Calculated properties

- RbMgBiCl6 in P312, #149, under 1.5 GPa: PBEsol calculated smallest valence-to-conduction band gap at the same k-point 3.944 eV
- C8H32N4O16P4 in I-4, #82, under 2 GPa: HSE06+D3(BJ) calculated smallest valence-to-conduction band gap at the same k-point 7.663 eV
- C13H17Br2N5O2Pt in P-1, #2, same cell size and shape as C13H17Cl2N5O2Pt: M05-2X calculated smallest valence-to-conduction band gap at the same k-point 5.816 eV
- NaLiPb2Cl6 in R3: HSE06 calculated smallest valence-to-conduction band gap at the same k-point 5.039 eV, harmonic mean of the directional hole effective masses 1.549 m₀
- carbon dioxide in P42/mnm, #136: sX-LDA calculated smallest valence-to-conduction band gap at the same k-point 8.312 eV
- WMo2S2Se2Te2 in P3m1, #156, (0001) biaxial strain, ε = -1%: PBE0 calculated smallest valence-to-conduction band gap at the same k-point 1.131 eV
- potassium pentaselenide in C2/m, #12, under 2 GPa: HSE06 calculated smallest valence-to-conduction band gap at the same k-point 1.886 eV, harmonic mean of the directional hole effective masses 0.413 m₀
- C4H12I4N2 in P-1, #2: DD-RSH-CAM calculated smallest valence-to-conduction band gap at the same k-point 3.562 eV
- CdGa4Sb4Se in R3m, #160, (0001) biaxial strain, ε = +0.8%: GW (G0W0 from r2SCAN) calculated smallest valence-to-conduction band gap at the same k-point 0.926 eV
- lead pyrophosphate in C2/m, #12: HSE06 calculated smallest valence-to-conduction band gap at the same k-point 4.493 eV, harmonic mean of the directional hole effective masses 0.766 m₀, median energy of optical excitations 9.850 eV
- Al5N3PAs in Imm2, #44: r2SCAN+D3(BJ) calculated smallest valence-to-conduction band gap at the same k-point 0.615 eV
- Rb2Si2Se5 in C2/c, #15, (001) biaxial strain, ε = -3.6%: N12-SX calculated smallest valence-to-conduction band gap at the same k-point 3.566 eV